TaWSe3S in Pm, -0.75% biaxial strain in the (001) plane by r2SCAN+D3(BJ) => longest distance from Ta to its first shell of neighbours 2.567 Å, strain normal to the (001) plane 0.272 %